Calculated properties

1. triclinic Hg2OCl [No. 2], S dopant on an O site (SO), 1 in 8: r2SCAN meta-GGA lattice parameter a 6.017 Å, lattice parameter b 6.876 Å, c-axis lattice parameter 9.651 Å, average nearest-neighbor distance at the 4-coordinate dopant site 2.528 Å, volume change per atom 3.168 %
2. tetragonal SrLa2Sn2(100) [No. 127], 13.5 Å film: DFT (PBEsol) electron work function 3.64 eV
3. trigonal TiNbSi [No. 157], Mg dopant on a Ti site (MgTi), 1 in 9: rev-vdW-DF2 (remark: doubtful: it includes the strain energy of another functional's geometry) energy of substitution 0.86 eV
4. monoclinic La2Co2Ge2N(010) [No. 12], 5.9 Å film: HSE06 hybrid DFT computed band gap E_g 0.00 eV